DFT results

H-terminated Ge(111) (one H per surface Ge atom), etch step (*Ge)GeHCl2 + HCl(g) → *GeH + GeHCl3(g) (HCl breaking the last Ge-Ge back bond), 1.25 nm² cell by rev-vdW-DF2//r2SCAN+rVV10 (remark: not checked against measurements) => energy change on adsorption of the intact reactant (negative if bound) -0.24 eV, ΣE(isolated products) − ΣE(isolated reactants) 0.21 eV, energy change on forming the adsorbed products from the separated reactants -0.08 eV, E<sub>des</sub> of the gaseous product 0.29 eV
low-density amorphous InGaZnO<sub>4</sub> (5.24 g/cm³), Ga atom (bonded to 5 O; to 4 O without the defect; 3.96 Å from the defect) at an O vacancy holding two H (charge 0; as two H on metals; the missing O was bonded to 1 In, 1 Ga and 1 Zn; nearest metals Ga at 1.7 Å, Zn at 2.0 Å, In at 2.6 Å, Zn at 3.0 Å and In at 3.6 Å) by HSE06 on r2SCAN geometries (remark: such values missed their lab check; a learned potential made the glass; includes a lasting rearrangement of the glass; the sign means little, as η is near 1) => nuclear quadrupole coupling constant C_Q of ⁷¹Ga -23.8 MHz
monoclinic ZrO<sub>2</sub>, vacancy on the O sublattice paired with a substitutional Al impurity at the Zr site, charge 0, spin 1/2, on the O site with 3 Zr at a mean 2.09 Å, about C1 symmetry, nucleus: O with 1 Al at 1.92 Å and 2 Zr at 2.04 to 2.07 Å, 3.7 Å from the atom with the most spin by DD-PBE0 on HSE06 geometries => isotropic ¹⁷O HFCC -12.2 MHz, electron–nuclear dipolar coupling constant T for ¹⁷O (A∥ = A<sub>iso</sub> + 2T) -2.18 MHz, N↑ − N↓ in the atom's Voronoi cell 0.035 electrons
alpha-Al<sub>2</sub>O<sub>3</sub> [R-3c], substitutional Y impurity at the Al site paired with a substitutional La impurity at the Al site, charge -1, spin 1/2, about C1 symmetry, nucleus: Al with 6 O at 1.80 to 1.99 Å, 4.72 Å from the atom with the most spin by HSE06 (remark: the isotropic part lacks core polarization) => smallest-magnitude principal value of the ²⁷Al hyperfine tensor 48.8 MHz, intermediate-magnitude principal value of the ²⁷Al hyperfine tensor 48.9 MHz, largest-magnitude principal value of the ²⁷Al hyperfine tensor 53.5 MHz
In<sub>2</sub>O<sub>3</sub> in the amorphous phase, In atom (bonded to 6 O at 2.06 to 2.44 Å) (the higher in coupling of 2 such), defect-free, quenched sample 6 by HSE06 on r2SCAN geometries (remark: such values missed their lab check, which had only other elements; a learned potential made the glass) => C_Q(¹¹⁵In) 184 MHz
H-terminated Si(110) (one H per surface Si atom), etch step I2(g) → I (on the site's neighbour I) + I (on the site's neighbour Si), with the surface's Si-Si (the named bond) parted (the first reaction of I2 near the Si-Si chain bond of (*Si)(*SiH)SiI2; once the site has reacted with 1 HI), 1.25 nm² cell by HSE06-D3(BJ)//r2SCAN+rVV10 with a ωB97M-V cluster correction (remark: r2SCAN+rVV10 missed its lab check on barriers; a barrierless path may exist; a lower path may exist; another bond may react more easily) => activation barrier relative to the adsorbed reactants 1.61 eV, TS energy relative to isolated reactants 1.11 eV
In atom occupying an Ru site in amorphous Ru<sub>72</sub>B<sub>28</sub>, mean over sites by r2SCAN (remark: not checked against measurements; a learned potential made the glass) => energy of substitution with In and Ru chemical potentials taken from the bulk elements 0.63 eV
interstitial H near the SiO<sub>2</sub>/Si<sub>0.5</sub>Ge<sub>0.5</sub>(001) interface, with the Si<sub>0.5</sub>Ge<sub>0.5</sub> strained to Si, 0.6 Å into the amorphous SiO2 from interface 1, bonded to 1 Si at charge +1, bonded to 1 Si at charge -1 by r2SCAN (remark: one site in one model; includes a wider rearrangement of the stack; its rebonding leaves an atom further out short of a bond; the same calculation in HSE06 missed its lab check) => spacing of the (q/q−1) and (q+1/q) charge transition levels, U_eff = ε(q/q−1) − ε(q+1/q), at q = 0 0.38 eV